Calculated properties

SiO2 (P6222), +1% uniaxial strain along [1-100] / DFT (PBE) / average electron effective mass 0.52 m_0; vs experimental value: SiO2 (amorphous): electron mass 0.5 m_e (film, tunnelling effective mass, thermally grown thin oxide, Fowler-Nordheim tunnelling)
Sr2HfZrO6 (No. 12) / MS2 / enthalpy of formation -3.53 eV atom⁻¹
Ge11Si (No. 156) / r2SCAN meta-GGA (remark: doubtful: it includes the strain energy of another functional's geometry) / enthalpy of formation 0.03 eV atom⁻¹
BaSrMgReO6 (F-43m), +1.5% uniaxial strain along [001] / DFT (PBEsol) / net spin moment 0.07 μB/atom
Au3In5Sn3Sb (No. 38) / MACE-MPA-0 (machine-learned potential) / polycrystalline shear modulus in the Voigt-Reuss-Hill approximation 6.36 GPa / Hill-averaged Young's modulus 18.27 GPa
Co3Au3Sn2 (Amm2), -2% uniaxial strain along [100] / DFT (PBEsol) / calculated VBM–CBM gap 0.00 eV
Hg2SeTe (No. 166) / PET-OMat-S (machine-learned potential) / mean atomic volume 26.8 Å3/atom
RuCo (No. 166), on the lattice of RuIr / optB88-vdW / average DOS within approximately ±0.2 eV of the Fermi level 1.856 states/eV per atom / average Fermi velocity 3.235 10⁵ m/s / electron spin polarization in an energy window around E_F -19.23 % / maximum spin magnetic moment on a single atom 1.504 μB
SnSi4C3Ge2 (No. 156), at 5 GPa / RPBE / average DOS within approximately ±0.2 eV of the Fermi level 0.149 states/eV per atom
Na2MnFeF6 (No. 127) / PBE+U / enthalpy of formation -2.84 eV atom⁻¹
W2CoNi (No. 47) / DFT (PBE) / a-axis length 2.670 Å / b-axis lattice constant 3.733 Å / c 5.329 Å / D_calc 15.18 g/cm3 / average nearest-neighbour interatomic distance 2.645 Å / minimum distance from Co to its nearest neighbors 2.646 Å
HfGeO4 (Cmmm), +1.8% shear strain between [001] and [100] / HSEsol / calculated VBM–CBM gap 3.19 eV
GeSi2O6 (C222), +1% uniaxial strain along [001] / rigid-ion Morse (force field) / strain energy E_s 0.407 meV per atom / uniaxial stress σ (positive in tension) 0.893 GPa
InBP2 (P3m1) / DFT (PBEsol) / mean atomic volume 17.7 Å3/atom
wolframite-type MgWO4 (P2/c) / DFT (PBE) / avg. NN distance at the Mg site (6 neighbors) 2.118 Å
SnGeS2 (Cm), +1.5% biaxial strain in the (001) plane / r2SCAN meta-GGA (remark: doubtful: it relaxed to a cell whose proportions differ from the given one's by over 8%) / calculated VBM–CBM gap 0.24 eV